Calculated properties

crystal & case & functional & remark & isotropic ¹⁷O hyperfine coupling a [MHz] & axial ¹⁷O hyperfine coupling b (A∥ = a + 2b) [MHz] \\
\hline
rutile (TiO2) & Pd at the Ti position, charge +2, spin 1, about Cs symmetry, nucleus: O with 1 Pd at 1.95 Å and 2 Ti at 1.95 to 1.97 Å, 2.97 Å from the atom with the most spin, mean of 2 alike & r²SCAN on HSE06 geometries & a lower, rearranged state exists; in a test radical the isotropic part was over 25% off the all-electron value & -0.87 & 3.20 \\